First-principles data

PbAl2ZrO6 (I-42m, #121) by r2SCAN => crystallographic density Dx 7.196 g/cc, mean NN distance 1.995 Å, unit-cell parameter a 5.229 Å, length of lattice vector c 7.567 Å, average distance from the Pb site to its 12 nearest neighbors 2.670 Å